Relaxed structures from a DFT study of Ga on Si's site at the Si core of the 90° Shockley partial in SiC (F-43m)

They can include metastable forms and reference structures, such as a clean host or a free molecule. Learned potentials proposed many of the starting structures, and made any amorphous part.

The defect in the dipole's cell (C288GaSi287, net moment 1 μB), relaxed in r2SCAN:
576
Lattice="15.0888 -15.1411 0.0158 16.9147 15.1411 -0.0209 0 0 12.3218" pbc="T T T"
Si 17.456 -12.282 0.011
C 12.055 -10.417 0.01
Si 13.837 -9.778 0.009
C 8.445 -7.88 0.017
C 13.826 -7.884 0.006
Si 15.609 -7.254 0.005
C 15.648 -5.364 0.005
C 20.929 -5.379 0.006
Si 22.701 -4.785 0.022
Si 6.593 -4.679 0.012
Si 17.434 -4.733 0.003
C 22.754 -2.9 0.024
C 27.845 -2.917 0.007
C 6.424 -2.822 0.011
C 12.203 -2.826 0.001
C 17.542 -2.844 0
Si 2.872 -2.199 0.011
Si 14.032 -2.204 0.002
C 2.62 -0.307 0.026
C 14.287 -0.316 0.003
Si 0.81 0.323 0
Si 6.032 0.393 0.023
C 16.274 2.21 -0.002
C 27.268 2.158 0.005
Si 18.078 2.842 -0.006
Si 29.044 2.83 -0.007
Si 12.818 2.894 -0.002
C 18.151 4.732 0.001
C 23.549 4.683 0.029
C 12.862 4.76 0.005
Si 25.352 5.335 0.005
Si 14.627 5.376 0.002
Si 19.949 5.354 0.005
C 9.34 7.243 -0.003
C 19.963 7.249 0.002
C 14.634 7.253 0.006
Si 11.104 7.853 0.019
Si 16.4 7.887 0
Si 21.753 7.886 0.007
C 11.082 9.715 0.047
C 16.361 9.774 -0.004
C 21.723 9.778 -0.003
Si 12.828 10.355 0.005
Si 18.126 10.408 -0.007
C 18.026 12.299 -0.015
Si 14.47 12.907 -0.018
Si 10.917 0.489 0.114
Si 23.544 2.759 0.065
Si 24.524 -2.323 0.17
C 25.057 -0.499 0.606
Si 8.767 0.515 1.185
C 26.591 -0.494 1.316
C 13.053 -12.936 1.546
Si 14.813 -12.295 1.549
C 14.739 -10.407 1.548
C 20.027 -10.359 1.533
Si 16.505 -9.77 1.547
C 11.133 -7.89 1.548
C 16.493 -7.884 1.545
C 21.776 -7.879 1.538
Si 12.931 -7.255 1.548
Si 18.262 -7.249 1.544
C 12.972 -5.355 1.548
C 18.294 -5.368 1.543
C 7.556 -5.291 1.547
Si 20.068 -4.752 1.545
Si 9.389 -4.665 1.524
Si 14.774 -4.731 1.546
C 20.152 -2.868 1.539
C 9.498 -2.781 1.539
C 14.885 -2.838 1.548
Si 11.336 -2.182 1.542
Si 16.698 -2.206 1.539
C 22.172 -0.381 1.489
C 16.934 -0.318 1.526
Si 18.76 0.312 1.498
Si 30.174 0.312 1.51
C 3.256 2.232 1.534
C 13.641 2.219 1.54
C 18.959 2.2 1.528
C 8.446 2.33 1.476
Si 15.422 2.849 1.539
Si 20.795 2.806 1.533
Si 4.974 2.916 1.517
Si 10.197 2.947 1.529
C 15.492 4.736 1.542
C 20.846 4.71 1.543
C 26.244 4.666 1.539
C 10.218 4.795 1.538
Si 6.694 5.407 1.509
Si 11.988 5.381 1.545
Si 17.273 5.368 1.54
C 17.288 7.258 1.541
C 22.669 7.253 1.549
Si 13.747 7.872 1.547
Si 19.07 7.89 1.54
C 13.713 9.749 1.549
C 19.037 9.785 1.536
Si 15.462 10.395 1.537
Si 20.819 10.43 1.534
C 15.369 12.28 1.524
Si 17.108 12.929 1.524
C 16.889 14.821 1.516
Si 11.132 -9.804 1.552
Si 23.546 -7.291 1.55
Si 7.548 -7.223 1.558
C 23.543 -5.444 1.559
Si 25.292 -4.837 1.625
C 3.804 -2.812 1.565
Si 21.926 -2.271 1.553
Si 26.966 -2.329 1.555
Si 5.596 -2.155 1.557
C 5.324 -0.255 1.61
C 11.729 -0.304 1.586
Si 3.473 0.346 1.564
Si 13.489 0.33 1.554
Si 26.269 2.729 1.552
Si 22.655 5.332 1.567
C 11.988 7.243 1.556
C 25.264 -2.995 1.715
C 24.384 2.108 1.656
Si 23.92 0.234 1.869
C 9.092 -0.277 2.908
Si 8.624 -2.123 3.025
C 29.279 -0.337 3.01
Si 21.341 0.27 3.018
Si 27.402 0.265 2.963
Si 7.576 2.957 3.019
C 7.577 4.807 3.045
C 15.713 -12.927 3.088
Si 17.461 -12.284 3.092
C 12.052 -10.425 3.089
C 17.394 -10.4 3.087
Si 13.834 -9.783 3.087
Si 19.147 -9.755 3.082
C 8.444 -7.884 3.096
C 13.826 -7.889 3.086
C 19.132 -7.885 3.083
Si 15.609 -7.256 3.085
Si 20.895 -7.271 3.08
Si 10.243 -7.238 3.09
C 15.65 -5.367 3.084
C 20.905 -5.414 3.085
C 10.27 -5.324 3.084
Si 22.67 -4.844 3.092
Si 12.088 -4.71 3.091
Si 17.434 -4.734 3.083
Si 6.658 -4.635 3.089
C 22.678 -3.018 3.089
C 27.848 -2.903 3.102
C 12.19 -2.809 3.106
C 17.539 -2.847 3.08
C 6.649 -2.669 3.086
Si 2.86 -2.201 3.09
Si 14.031 -2.198 3.094
Si 19.328 -2.223 3.077
C 2.62 -0.307 3.087
C 14.287 -0.31 3.107
C 19.546 -0.334 3.056
Si 0.82 0.323 3.07
Si 10.86 0.348 3.095
Si 16.1 0.324 3.082
C 11.013 2.238 3.062
C 16.282 2.211 3.077
C 21.658 2.157 3.096
C 27.243 2.163 3.064
C 5.821 2.354 3.066
Si 18.085 2.841 3.073
Si 29.033 2.818 3.06
Si 12.788 2.855 3.077
C 12.845 4.735 3.083
C 18.158 4.735 3.078
C 23.546 4.682 3.129
Si 25.353 5.33 3.086
Si 9.341 5.402 3.074
Si 14.617 5.363 3.082
Si 19.957 5.359 3.082
C 14.628 7.244 3.085
C 9.338 7.253 3.082
C 19.977 7.264 3.08
Si 11.107 7.848 3.102
Si 16.396 7.882 3.081
Si 21.773 7.907 3.084
C 11.091 9.699 3.129
C 16.358 9.769 3.077
C 21.763 9.83 3.075
Si 12.827 10.358 3.095
Si 18.123 10.405 3.074
C 18.019 12.295 3.068
Si 14.465 12.916 3.056
Si 6 0.504 3.2
Si 23.533 2.759 3.185
Si 24.358 -2.347 3.267
C 23.845 -0.513 3.731
Si 8.109 0.512 4.258
C 22.305 -0.501 4.404
C 26.734 -0.381 4.547
C 13.038 -12.94 4.622
Si 14.807 -12.301 4.627
C 14.735 -10.411 4.628
C 20.028 -10.361 4.63
Si 11.152 -9.785 4.631
Si 16.502 -9.773 4.626
C 11.145 -7.882 4.627
C 16.49 -7.887 4.625
C 21.777 -7.877 4.622
Si 12.938 -7.252 4.626
Si 18.259 -7.252 4.622
Si 23.546 -7.282 4.638
Si 7.547 -7.231 4.636
C 12.98 -5.357 4.625
C 18.29 -5.374 4.623
C 23.545 -5.428 4.645
C 7.553 -5.3 4.633
Si 20.062 -4.765 4.623
Si 9.372 -4.668 4.625
Si 14.78 -4.732 4.625
C 20.138 -2.891 4.62
C 3.809 -2.83 4.623
C 14.895 -2.842 4.626
C 9.408 -2.734 4.635
Si 21.909 -2.327 4.611
Si 26.96 -2.272 4.632
Si 5.583 -2.152 4.622
Si 16.703 -2.205 4.622
C 16.935 -0.318 4.619
Si 3.418 0.338 4.641
Si 13.435 0.339 4.646
Si 18.741 0.316 4.602
Si 30.152 0.308 4.57
C 3.253 2.23 4.62
C 13.634 2.221 4.62
C 18.947 2.205 4.616
C 8.434 2.322 4.552
Si 15.422 2.847 4.617
Si 20.775 2.821 4.621
Si 26.339 2.808 4.637
Si 4.976 2.913 4.619
Si 10.192 2.904 4.598
C 15.492 4.734 4.621
C 20.839 4.721 4.627
C 26.28 4.71 4.622
C 10.213 4.768 4.609
Si 22.648 5.343 4.649
Si 6.696 5.405 4.595
Si 11.983 5.371 4.626
Si 17.274 5.365 4.619
C 11.986 7.236 4.638
C 17.289 7.256 4.62
C 22.665 7.26 4.63
Si 13.747 7.867 4.627
Si 19.071 7.887 4.62
C 13.715 9.741 4.628
C 19.037 9.781 4.614
Si 15.462 10.396 4.616
Si 20.818 10.422 4.613
C 15.367 12.285 4.603
Si 17.107 12.93 4.603
C 16.887 14.823 4.583
Si 25.301 -4.826 4.684
C 25.278 -2.974 4.74
Si 11.302 -2.162 4.653
C 5.17 -0.283 4.676
C 11.575 -0.271 4.694
C 24.557 2.142 4.741
Si 24.988 0.26 4.954
C 7.82 -0.285 5.971
Si 21.514 0.261 6.048
Si 8.328 -2.145 6.099
C 19.634 -0.337 6.102
C 29.36 -0.34 6.126
Si 27.567 0.263 6.081
C 21.689 2.159 6.138
C 5.871 2.258 6.144
Si 7.584 2.938 6.103
C 7.576 4.792 6.128
Si 9.342 5.389 6.148
C 18.031 12.299 6.146
Si 14.469 12.907 6.143
C 15.709 -12.927 6.169
Si 17.456 -12.283 6.17
C 12.056 -10.42 6.171
C 17.394 -10.397 6.167
Si 13.837 -9.78 6.17
Si 19.146 -9.74 6.162
C 8.445 -7.881 6.178
C 13.828 -7.887 6.167
C 19.137 -7.868 6.163
Si 15.61 -7.255 6.166
Si 20.906 -7.251 6.162
Si 10.245 -7.244 6.166
C 15.651 -5.365 6.166
C 20.929 -5.379 6.167
C 10.278 -5.331 6.153
Si 22.701 -4.785 6.183
Si 6.605 -4.696 6.173
Si 12.096 -4.72 6.163
Si 17.436 -4.733 6.163
C 22.754 -2.9 6.184
C 27.844 -2.917 6.168
C 6.527 -2.803 6.167
C 12.202 -2.826 6.162
C 17.545 -2.844 6.161
Si 2.878 -2.199 6.171
Si 14.039 -2.201 6.163
Si 19.341 -2.22 6.152
C 2.618 -0.309 6.188
C 14.29 -0.315 6.165
Si 0.809 0.322 6.162
Si 16.091 0.323 6.152
Si 6.045 0.364 6.175
C 16.276 2.211 6.159
C 27.268 2.157 6.166
C 11.066 2.344 6.154
Si 18.079 2.844 6.155
Si 23.544 2.758 6.226
Si 29.044 2.828 6.154
Si 12.822 2.898 6.16
C 18.153 4.734 6.161
C 23.549 4.683 6.19
C 12.865 4.763 6.166
Si 25.353 5.332 6.166
Si 14.629 5.378 6.163
Si 19.95 5.356 6.166
C 9.339 7.242 6.158
C 14.635 7.255 6.167
C 19.967 7.254 6.163
Si 11.104 7.852 6.18
Si 16.401 7.888 6.161
Si 21.758 7.889 6.168
C 11.081 9.714 6.208
C 16.363 9.775 6.157
C 21.733 9.791 6.158
Si 12.827 10.355 6.166
Si 18.129 10.409 6.154
Si 24.524 -2.323 6.331
Si 10.915 0.499 6.292
C 25.057 -0.5 6.767
Si 8.803 0.508 7.334
C 26.591 -0.494 7.477
C 9.412 -2.729 7.605
C 22.172 -0.381 7.65
C 8.446 2.321 7.627
C 13.053 -12.937 7.707
Si 14.813 -12.296 7.71
C 14.739 -10.408 7.709
C 20.029 -10.364 7.69
Si 11.133 -9.807 7.711
Si 16.505 -9.77 7.707
C 11.135 -7.895 7.706
C 16.493 -7.884 7.706
C 21.775 -7.879 7.698
Si 12.933 -7.258 7.707
Si 23.546 -7.292 7.711
Si 7.548 -7.229 7.721
Si 18.262 -7.248 7.704
C 12.975 -5.358 7.705
C 18.295 -5.368 7.704
C 23.543 -5.444 7.72
C 7.553 -5.296 7.709
Si 20.069 -4.751 7.706
Si 9.374 -4.664 7.672
Si 14.778 -4.732 7.705
C 20.152 -2.868 7.701
C 3.825 -2.812 7.716
C 14.891 -2.838 7.705
Si 21.926 -2.271 7.714
Si 26.965 -2.329 7.716
Si 5.615 -2.151 7.734
Si 11.341 -2.16 7.688
Si 16.702 -2.205 7.698
C 16.937 -0.318 7.686
Si 3.474 0.345 7.72
Si 13.496 0.33 7.719
Si 18.762 0.312 7.659
Si 30.173 0.311 7.671
C 3.259 2.23 7.692
C 13.644 2.22 7.701
C 18.96 2.2 7.689
Si 26.269 2.728 7.713
Si 20.795 2.806 7.694
Si 4.979 2.908 7.673
Si 10.199 2.948 7.686
Si 15.424 2.85 7.701
C 15.494 4.737 7.703
C 20.846 4.711 7.704
C 26.244 4.666 7.7
C 10.218 4.796 7.699
Si 22.655 5.331 7.729
Si 6.694 5.407 7.668
Si 11.988 5.381 7.705
Si 17.275 5.369 7.702
C 11.988 7.243 7.717
C 17.29 7.26 7.702
C 22.668 7.254 7.711
Si 13.748 7.873 7.708
Si 19.072 7.892 7.702
C 13.713 9.749 7.709
C 19.041 9.788 7.697
Si 15.462 10.395 7.697
Si 20.823 10.43 7.698
C 15.369 12.28 7.684
Si 17.108 12.929 7.683
C 16.889 14.821 7.678
Si 25.292 -4.837 7.786
C 5.332 -0.259 7.768
C 11.743 -0.298 7.75
C 24.384 2.108 7.817
C 25.264 -2.995 7.876
Si 23.92 0.234 8.03
C 9.077 -0.271 9.076
Si 27.402 0.265 9.124
C 15.714 -12.926 9.249
C 12.052 -10.425 9.249
C 17.395 -10.4 9.246
Si 13.834 -9.783 9.248
Si 19.147 -9.755 9.24
C 13.826 -7.889 9.247
C 19.132 -7.885 9.243
Si 15.609 -7.256 9.245
Si 20.895 -7.271 9.241
Si 10.242 -7.237 9.241
C 15.65 -5.367 9.245
C 20.905 -5.414 9.246
C 10.269 -5.322 9.223
Si 12.088 -4.71 9.243
Si 17.434 -4.734 9.244
C 12.192 -2.81 9.245
C 17.539 -2.847 9.241
Si 2.862 -2.201 9.248
Si 14.033 -2.198 9.245
Si 19.328 -2.222 9.238
Si 8.62 -2.121 9.194
C 2.624 -0.306 9.246
C 19.546 -0.334 9.217
C 29.279 -0.337 9.171
Si 0.821 0.324 9.23
Si 16.104 0.323 9.244
Si 21.341 0.27 9.179
C 11.013 2.24 9.221
C 16.283 2.211 9.238
C 27.244 2.163 9.225
C 5.821 2.353 9.226
Si 18.086 2.842 9.234
Si 29.033 2.818 9.221
Si 12.788 2.856 9.236
Si 7.577 2.957 9.173
C 12.845 4.736 9.244
C 18.158 4.735 9.239
C 7.576 4.808 9.202
Si 25.353 5.33 9.248
Si 9.341 5.402 9.234
Si 14.618 5.363 9.243
Si 19.957 5.359 9.244
C 14.628 7.244 9.246
C 9.338 7.254 9.243
C 19.977 7.265 9.241
Si 16.396 7.882 9.242
Si 21.773 7.907 9.248
C 16.359 9.77 9.237
C 21.763 9.83 9.238
Si 18.124 10.406 9.234
C 18.021 12.296 9.222
Si 14.465 12.916 9.216
Si 17.462 -12.283 9.25
C 8.444 -7.884 9.258
Si 22.67 -4.844 9.253
Si 6.658 -4.636 9.26
C 22.677 -3.018 9.25
C 27.848 -2.903 9.263
C 6.649 -2.671 9.259
C 14.295 -0.31 9.268
Si 10.861 0.351 9.255
C 21.658 2.157 9.257
Si 23.533 2.759 9.346
C 23.546 4.682 9.29
Si 11.107 7.848 9.263
C 11.091 9.7 9.29
Si 12.827 10.358 9.255
Si 24.358 -2.347 9.428
Si 5.993 0.506 9.355
C 23.845 -0.513 9.892
Si 8.11 0.53 10.437
C 22.305 -0.501 10.565
C 9.486 -2.777 10.704
C 26.734 -0.381 10.709
Si 30.152 0.309 10.731
C 8.434 2.338 10.705
C 16.889 14.824 10.743
C 13.038 -12.94 10.783
Si 14.807 -12.3 10.788
C 14.735 -10.41 10.789
C 20.027 -10.357 10.788
Si 11.151 -9.782 10.79
Si 16.503 -9.773 10.787
C 11.143 -7.877 10.784
C 16.49 -7.887 10.786
C 21.778 -7.877 10.782
Si 18.259 -7.253 10.783
Si 23.547 -7.281 10.799
Si 7.547 -7.224 10.8
Si 12.937 -7.25 10.785
C 12.977 -5.355 10.782
C 18.289 -5.374 10.785
C 23.545 -5.427 10.806
C 7.555 -5.295 10.796
Si 20.062 -4.765 10.784
Si 25.301 -4.825 10.845
Si 9.384 -4.662 10.774
Si 14.778 -4.731 10.784
C 20.138 -2.891 10.782
C 3.792 -2.827 10.777
C 14.891 -2.841 10.784
Si 21.908 -2.328 10.772
Si 26.96 -2.272 10.793
Si 5.571 -2.159 10.801
Si 11.304 -2.179 10.795
Si 16.7 -2.205 10.782
C 5.18 -0.279 10.836
C 11.576 -0.279 10.847
C 16.936 -0.319 10.781
Si 3.419 0.344 10.8
Si 13.438 0.337 10.804
Si 18.741 0.316 10.764
C 3.252 2.234 10.779
C 13.632 2.22 10.781
C 18.947 2.205 10.778
Si 15.421 2.846 10.778
Si 20.775 2.821 10.782
Si 26.339 2.808 10.798
Si 4.974 2.92 10.781
Si 10.191 2.909 10.755
C 15.491 4.734 10.782
C 20.839 4.72 10.788
C 26.28 4.711 10.783
C 10.215 4.771 10.77
Si 22.648 5.344 10.81
Si 6.697 5.406 10.755
Si 11.983 5.372 10.786
Si 17.274 5.365 10.78
C 11.987 7.236 10.799
C 17.288 7.255 10.781
C 22.666 7.26 10.792
Si 13.747 7.867 10.788
Si 19.069 7.886 10.782
C 13.716 9.741 10.788
C 19.034 9.78 10.774
Si 15.462 10.396 10.776
Si 20.815 10.422 10.777
C 15.368 12.286 10.762
Si 17.108 12.93 10.762
C 25.279 -2.974 10.901
C 24.557 2.142 10.902
Si 24.989 0.26 11.115
C 7.786 -0.193 12.143
Si 21.513 0.261 12.209
Si 27.567 0.264 12.242
C 15.708 -12.926 12.33
C 17.394 -10.396 12.328
Si 19.146 -9.738 12.323
C 19.137 -7.867 12.324
Si 20.906 -7.251 12.323
Si 10.244 -7.239 12.326
C 10.28 -5.334 12.313
Si 12.093 -4.718 12.323
Ga 8.346 -2.162 12.268
Si 19.339 -2.22 12.314
C 19.633 -0.337 12.263
C 29.361 -0.34 12.286
Si 16.09 0.322 12.313
C 21.689 2.159 12.299
C 5.858 2.28 12.308
C 11.058 2.336 12.313
Si 7.581 2.939 12.266
C 7.576 4.794 12.29
Si 9.342 5.389 12.309
